Computed values

PbSi5Ge6 (P3m1) by PET-OMat-S (machine-learned potential) -> volume 23.5 A^3/atom
rhombohedral Ti3Nb2C2N3 (R3m), (0001) biaxial strain, ε = +1.5% by MACE-MPA-0 (machine-learned potential) -> E_strain 6.744 meV atom⁻¹, mean in-plane normal stress in the tension-positive convention 6.832 GPa
orthorhombic Pt4Ni2Ge2Si (Amm2), (001) biaxial strain, ε = -2% by DFT-PBEsol -> lattice constant a 3.440 Å, unit cell dimension b 10.87 Å, c-axis length 6.596 Å, crystallographic density D_x 14.42 g cm⁻³, mean nearest-neighbour distance 2.394 Å, minimum first-shell coordination distance d_min of Si 2.394 Å
ZrTiSi2 (Cmmm) by PET-OMAD-S (machine-learned potential) -> volume 15.9 A^3/atom
tetragonal ordered Na0.4Li0.6F (I4/mmm), (001) biaxial strain, ε = -3% by DFT-PBEsol (remark: doubtful) -> hole eff. mass (directional harmonic avg.) 2.835 m₀
tetragonal BaZnAsF (P4/nmm) by vdW-DF-cx -> volume 21.0 A^3/atom
monoclinic Ag3Ni3Sn2 (Pm) by PET-OMat-S (machine-learned potential) -> K_0 102 GPa
wurtzite aluminum phosphide (P6_3mc) by rev-vdW-DF2 -> polycrystalline transverse sound velocity 4.491 km/s, Debye temperature from elastic wave velocities 540.7 K; vs lab value: AlP (F-43m): Debye temperature 687 K (300 K)